A germanium-on-arsenic substitution in Sr3As4 in Fdd2, No. 43 (site 16b at 0.09 0.5 0.0) was studied in DD-RSH-CAM, where its (0/+) charge transition level above the VBM equals 0.23 eV, its donor ionization energy (0/+) equals 0.97 eV, its acceptor ionization energy (−/0) equals 0.67 eV and its (−/0) charge transition level below the CBM equals 0.53 eV.
Within r²SCAN, the (112) surface plane of Ga4NiY in Cmcm, No. 63 (top layer Ga, then Ni) is found to have a WF of 4.21 eV.
Mn4SiO7TeCl2 in P21/m, No. 11 was studied in HSE, where its theoretical monolayer bandgap E_g equals 3.91 eV.
Within RPA+ on HSE06's orbitals, interstitial silver (Ag_i) diffusion in TiSrO3 (tetragonal, 2+ charge state, unpaired electrons: 1) (remark: this method missed its lab check) is found to have a 3D migration barrier of 2.13 eV.
The (001) surface of SrAu2Si2 in I4/mmm (ending in half a plane of Sr over Si) was studied in r²SCAN, where its E_surf equals 1.28 J/m².
A phosphorus-on-silicon substitution in LiSi2N3 in Cmc21, No. 36 was studied in HSE, where its (−/+) charge transition level above the VBM equals 4.61 eV, its (−/+) charge transition level below the CBM equals 1.89 eV, its (3−/−) charge transition level above the VBM equals 5.56 eV and its (3−/−) charge transition level below the CBM equals 0.95 eV.
An yttrium-site vacancy in Cu3Y3Sb4 in I-43d, No. 220 (in the growth that favours it most) was studied in r2SCAN with HSE06 band edges, where its defect formation enthalpy with the Fermi energy at midgap equals 1.46 eV.
Within r2SCAN+rVV10 on a learned potential's paths, S migration by the vacancy mechanism in LaYAsS in R3m (path: the easiest) is found to have a migration energy barrier of 3.07 eV.